Computed values

formula; system; method; remark; ω_harm (intensity-weighted mean) [cm-1]
α-cristobalite SiO2(101) with 4.9 single silanols per nm²; "band of the scissor of CH2 bonded to C and Ru (mixed with the C-C stretch of CH2 bonded to C and Ru; antisymmetric deformation of CH3 bonded to C; 2 modes per cell) at the reacting site after the step O-H* + Ru(EtCp)(dmpd) → O-Ru(dmpd)* + EtCpH (dmpd = 2,4-dimethylpentadienyl), 1.6 nm² cell"; rev-vdW-DF2; "such values missed their lab check in r2SCAN+rVV10; the product may have lower forms"; 1472